orthorhombic titanium disilicide [Cmcm], Be hopping between interstitial positions, axes a < c < b by RPBE on r2SCAN geometries (remark: not checked against measurements) => migration energy along [001] 2.18 eV, migration energy in the (010) plane 2.27 eV, activation energy for migration in three dimensions 2.57 eV, transition-state solution energy of Be, highest saddle, vs. elemental bulk Be 3.75 eV
TiN(111)-Ti termination, bare, etch step NF3(g) → 3 F (each on 3 Ti) + N (on 3 Ti) (NF3 breaking its N-F bond), surface area of 0.93 nm² per cell by rev-vdW-DF2//r2SCAN+rVV10 (remark: not checked against measurements; its electronic state is in doubt; r2SCAN+rVV10's magnetism here may be an artefact) => product energy with respect to the separated reactants -16.32 eV
zinc-blende GaAs [F-43m], O on As's site next to a vacancy of As, net spin 1 μB at charge +1 and 0 μB at charge 0, in a metastable form at charge +1 by HISS (remark: one charge is never the lowest (negative U); one vibration describes it poorly; from an extrapolated curve; such values missed their lab check) => SHR in charge state +1, from the geometry of charge state 0 64
interstitial boron close to the interface of SiO₂ with the (001) face of silicon (model 2), 0.6 Å into the Si from interface 1, bonded to 2 O + 1 Si at charge +1, bonded to 2 O + 1 Si at charge -1 by DFT-r2SCAN (remark: one site in one model; includes a wider rearrangement of the stack; not converged with the cell's size; the same calculation in HSE06 missed its lab check) => effective U for charge state 0 0.80 eV
bare (11̄02) surface of α-Al₂O₃, ordered monolayer of the sulfonic acid C6H6O3S (R-SO3H → RSO3* + H*, R = phenyl, H* on a surface anion), packing density 4.11 molecules/nm², 2 per supercell by r2SCAN+rVV10 on rev-vdW-DF2 geometries (remark: this kind of calculation missed its lab check; such changes were mostly too negative) => work function change upon coating (vacuum level shift, no band bending) -1.86 eV
amorphous oxide of In and Ga in the atomic ratio 2:1, O atom (bonded to 1 In and 2 Ga at 1.88 to 2.12 Å), defect-free quenched configuration #7 by HSE06 on r2SCAN geometries (remark: such values missed their lab check; a learned potential made the glass) => C_Q(¹⁷O) 3.96 MHz
dual cation-doped m-Hf₀.₅Zr₀.₅O₂ (P21/c) with Al on 3.12% and Gd on 3.12% of cation sites and charge-compensating vacancies on 1.56% of O sites, no applied stress, one SQS realization with cell contents Hf₁₅Zr₁₅AlGdO₆₃ by DFT-HSE06 (remark: not checked against measurements; 4f levels left out) => theoretical VBM–CBM gap (counting any defect levels) 5.41 eV
gaseous InFCl, name: chlorofluoroindium by G0W0@ωB97X-D3(BJ)//ωB97X-D3(BJ) (remark: not checked against measurements) => binding energy of the occupied level numbered 7 from the HOMO, degenerate sets counted once 14.8 eV, binding energy of the occupied level numbered 8 from the HOMO, degenerate sets counted once 15.4 eV, binding energy of the occupied level numbered 9 from the HOMO, degenerate sets counted once 24.5 eV, binding energy of the occupied level numbered 10 from the HOMO, degenerate sets counted once 26.0 eV, binding energy of the occupied level numbered 11 from the HOMO, degenerate sets counted once 26.0 eV, binding energy of the occupied level numbered 12 from the HOMO, degenerate sets counted once 26.2 eV